{"formula": "CoAu7Bi6Sb10", "sg": "R-3", "xc": "r2SCAN", "net magnetic moment [μB/atom]": 0.00}
{"formula": "hexagonal Ti5Zr3Hf", "sg": "P-6m2, No. 187", "case": "(10-13) surface", "xc": "r2SCAN", "remark": "on the ZrTi2 side of (10−13), next to Zr", "barrier to splitting gaseous CH4 in r2SCAN [eV]": 0.20, "transition-state energy for splitting CH4 in r2SCAN [eV]": 0.20}
{"formula": "tetragonal Ni16La7", "sg": "I-42m, No. 121", "xc": "r2SCAN", "bulk modulus [GPa]": 106}
{"formula": "monoclinic TiScY2Ge2", "sg": "Cm, No. 8", "xc": "r2SCAN", "volume [Å³/atom]": 22.2}
{"formula": "tetragonal ZnCs2Te2", "sg": "P4_2/mcm, No. 132", "xc": "HSE06", "calculated band gap [eV]": 2.84}
{"formula": "monoclinic FeYGe2", "sg": "P2_1/m, No. 11", "xc": "r2SCAN", "density [g/cm³]": 6.59, "energy above competing phases [meV/atom]": 81, "cohesive energy [eV/atom]": 4.61, "states at Fermi level [per eV per atom]": 0.49}
{"formula": "tetragonal HfY10CaON11", "sg": "P4/mmm, No. 123", "xc": "r2SCAN+rVV10", "bulk modulus [GPa]": 173}
{"formula": "GaSi4Te", "sg": "R3m", "xc": "r2SCAN+D4", "barrier to sliding [meV/Å²]": 1.07}